orthorhombic Cs$_{2}$NiPdSe$_{4}$Tl$_{2}$ (space group Pmn2$_{1}$, no. 31), 2 + 2 superlattice / HSE06 / average distance d$_{avg}$ from Ni to the 4 nearest atoms 2.400 angstrom
CuNiO2 (space group Pmmm), 3 + 3 superlattice / r2SCAN / average distance d$_{avg}$ from Ni to the 4 nearest atoms 1.871 angstrom